DFT results

| Compound | Space group | Theory | Formation energy [eV/atom] |
|---|---|---|---|
| rhombohedral Ba2 Li1 Pt3 | R-3m | rev-vdW-DF2 | -0.73 |
| MnFe5Pt2 | P-4m2 | DFT-r2SCAN | -0.20 |
| hexagonal K2 Sb1 Tl1 | P6<sub>3</sub>/mmc | DFT-r2SCAN | -0.37 |
| Rb2PdI5 | C2/m | DFT-r2SCAN | -0.97 |